First-principles data

At the r2SCAN meta-GGA level, LaRh (Cmcm) shows an average Bader charge of La of 1.28 e and an average Bader charge of Rh of -1.28 e. According to r²SCAN+rVV10 shifted to the HSE06 gap, CsRbYb2P2 (P4mm) has a n∞ of 2.61, an electronic contribution to the dielectric constant of 6.82, a real part of the complex refractive index at 589 nm of 3.25, a birefringence Δn at long wavelengths of 0.063, an optical birefringence at 589 nm of 0.198 and a photon energy at which the direct absorption coefficient reaches 1 μm⁻¹ of 1.66 eV. According to r2SCAN meta-GGA, BaTaS₃ (Pnma) has a reflectivity (450 nm) of 34 %, a reflectivity (550 nm) of 22 %, a reflectivity (633 nm) of 16 % and a reflectivity (650 nm) of 14 %. At the r2SCAN meta-GGA level, TaNbIr₂ (P4/mmm) shows a Ta-5d N(EF) per eV per Ta atom of 0.91, a Nb-4d N(EF) per eV per Nb atom of 0.88 and an Ir-5d N(EF) per eV per Ir atom of 0.38. At the r²SCAN+rVV10 level, the 119Sn Mössbauer spectrum of NaSn₂IBr₄ (C2/m) shows a Sn Mössbauer shift δ (w.r.t. CaSnO₃ or SnO₂) of 4.10 mm/s, a Sn quadrupole splitting of -0.59 mm/s, a zz component of the Sn electric-field-gradient tensor in its principal axis system of 7.01 ×10²¹ V/m² and an EFG asymmetry parameter η at the Sn site of 0.36. At the HSE06 hybrid DFT level, SrWO₄ (P2₁/c) shows a calculated minimum direct band gap of 6.39 eV, a calculated band-gap energy (incl. SOC) of 6.32 eV and a calculated direct band gap with SOC of 6.37 eV. At the r2SCAN meta-GGA level, Ba₂SiO₂S₂ (P2₁/m) shows a ratio of bulk to shear moduli (K/G) of 1.91, a longitudinal speed of sound of 4.20 km s⁻¹, a transverse sound velocity of 2.33 km s⁻¹, a Debye velocity of 2.60 km s⁻¹, a θ_Debye of 276 K and a lower limit of lattice thermal conductivity of 0.63 W m-1 K-1. At the r²SCAN+U+rVV10 level, RbCaFe2I8 (P1) shows a shortest Fe–I bond length of 2.52 Å, a shortest Ca–I bond length of 3.03 Å and a shortest Rb–I bond length of 3.94 Å. According to r²SCAN+rVV10 shifted to the HSE06 gap, ErSc2In3Se6 (C2/m) (remark: 4f levels left out) has a calculated E_onset − Eg of 1.07 eV, a photon energy at which the direct absorption coefficient reaches 10 μm⁻¹ of 2.28 eV, a direct-transition absorption coefficient α(589 nm) of 6.0 per μm and a maximum theoretical PV efficiency for a 0.5-micrometer-thick absorber (direct absorption only) of 8.2 %. According to r2SCAN meta-GGA, La2Ni4Al5 (Fmmm) has a volume per atom of 17.5 Å^3/atom. At the r2SCAN meta-GGA level, Sc₃TiP₄ (Cmmm) shows an average Bader charge of Sc of 1.68 e, an average Bader charge of Ti of 1.62 e and an average Bader charge of P of -1.66 e. According to r²SCAN+rVV10, Y₄SiSbTe₂ (P2/m) has an average Bader charge of Y of 1.72 e, an average Bader charge of Si of -2.18 e, an average Bader charge of Sb of -1.82 e and an average Bader charge of Te of -1.43 e. According to r2SCAN meta-GGA, La₁₂Cu₅In (Immm) has a N(EF) of 1.04 per eV per atom. At the r2SCAN meta-GGA level, Rb₃Nb₃O₆(BO₃)₂ (P31m) shows a shortest B–O bond length of 1.37 Å, a shortest Nb–O bond length of 1.83 Å and a shortest Rb–O bond length of 2.82 Å. At the r²SCAN+U level, Mn3Cr2Ti(PO4)6 (P1) shows an energy separation between the spin-up and spin-down valence band maxima of 1.58 eV and an energy of the other spin channel's band edge above the conduction band minimum of 0.71 eV. At the r2SCAN meta-GGA level, NdFeGe₂ (P1̄) shows a shortest Fe–Ge bond length of 2.36 Å and a shortest Nd–Fe bond length of 3.13 Å. According to r2SCAN meta-GGA, Rh₄GaSb (Cmcm) has a Rh 4d orbital occupancy per atom of 8.4, an occupied Rh 4d band center relative to the Fermi level of -2.64 eV, a Ga 4s orbital occupancy per atom of 1.1, an occupied Ga 4s band center relative to the Fermi level of -7.40 eV, a Ga 4p orbital occupancy per atom of 2.1 and an occupied Ga 4p band center relative to the Fermi level of -4.07 eV. According to r2SCAN meta-GGA, Sc₃AlN (Cmmm) has a reflectivity (450 nm) of 49 %, a reflectivity (550 nm) of 48 %, a reflectivity (633 nm) of 46 % and a reflectivity (650 nm) of 46 %. According to r²SCAN+rVV10, NaAg₂SbBr₈ (P2/m) has a N(EF) of 0.51 per eV per atom. According to r2SCAN meta-GGA, CaCuZnSn2 (I-4m2) has a calculated band gap of 0.00 eV. According to r²SCAN+rVV10 shifted to the HSE06 gap, C₂₀H₃₀N₂O₆P₂ (P1̄) has an index of refraction at 38° to the b-axis for a wavelength of 589 nm of 1.54, a refractive index at 589 nm in a direction 23° from the a axis of 1.74 and a refractive index n for 589 nm light polarised at 52° to the c axis of 1.82. According to r²SCAN+rVV10, K2InPuCl6 (P21/c) has a volume per atom of 30.9 Å^3/atom. According to r2SCAN meta-GGA, Sc₃Ru₂Ir (P4/mmm) (remark: metallic, and in good metals electrons carry most of the heat) has an electronic thermal conductivity from the Wiedemann–Franz law at 300 K of 140 W m-1 K-1, a ratio of bulk to shear moduli (K/G) of 2.33, a longitudinal speed of sound of 5.31 km s⁻¹, a transverse sound velocity of 2.78 km s⁻¹, a Debye velocity of 3.11 km s⁻¹, a θ_Debye of 364 K and a lower limit of lattice thermal conductivity of 0.94 W m-1 K-1. At the r2SCAN meta-GGA level, Ta₆Mo (I4/mmm) shows a zz component of the Mo electric-field-gradient tensor in its principal axis system of -1.63 ×10²¹ V/m², an EFG asymmetry parameter η at the Mo site of 0.00, an abs(CQ) for Mo of 0.867 MHz and a maximum molybdenum nuclear quadrupole resonance (NQR) frequency of 0.260 MHz. According to r²SCAN+rVV10 shifted to the HSE06 gap, Bi₂HgF₁₂ (P1̄) has a n∞ of 1.67, an electronic contribution to the dielectric constant of 2.79, a real part of the complex refractive index at 589 nm of 1.71, a birefringence Δn at long wavelengths of 0.025, an optical birefringence at 589 nm of 0.027 and an Abbe number (νd) of 24. At the r2SCAN meta-GGA level, Mg₃PdAg₂ (P3̄m1) shows a Pd-4d N(EF) per eV per Pd atom of 0.16 and an Ag-4d N(EF) per eV per Ag atom of 0.030. At the r2SCAN meta-GGA level, Y₂CoCu (Amm2) (remark: metallic, and in good metals electrons carry most of the heat) shows a ratio of bulk to shear moduli (K/G) of 2.72, a longitudinal speed of sound of 4.11 km s⁻¹, a transverse sound velocity of 2.04 km s⁻¹, a Debye velocity of 2.29 km s⁻¹, a θ_Debye of 247 K and a lower limit of lattice thermal conductivity of 0.60 W m-1 K-1. According to r2SCAN meta-GGA, Ti2WFe5B2 (P4/mbm) has a D(EF) with spin-orbit interaction of 0.08 per eV per atom and an E_coh (SOC) of 5.47 eV atom⁻¹. According to r2SCAN meta-GGA, La2RhIn8 (P4/mmm) has a zz component of the La electric-field-gradient tensor in its principal axis system of 0.24 ×10²¹ V/m², an EFG asymmetry parameter η at the La site of 0.00, an abs(CQ) for La of 1.19 MHz and a maximum lanthanum nuclear quadrupole resonance (NQR) frequency of 0.255 MHz. At the r2SCAN meta-GGA level, BiWO4F (C2/m) shows a Bi 6s orbital occupancy per atom of 1.8, a Bi 6s-band center vs. VBM (occupied states) of -7.18 eV, a Bi 6p orbital occupancy per atom of 1.0, a Bi 6p-band center vs. VBM (occupied states) of -4.01 eV, a W 5d orbital occupancy per atom of 3.2 and a W 5d-band center vs. VBM (occupied states) of -3.69 eV. At the r2SCAN meta-GGA level, HfZrCuSi₄ (Cmcm) shows a shortest Cu–Si bond length of 2.38 Å, a Si–Si nearest-neighbor distance of 2.41 Å, a shortest Hf–Si bond length of 2.69 Å and a shortest Zr–Si bond length of 2.75 Å. According to r2SCAN meta-GGA, FePt₈Cu₂ (C2/m) has a calculated band gap of 0.00 eV.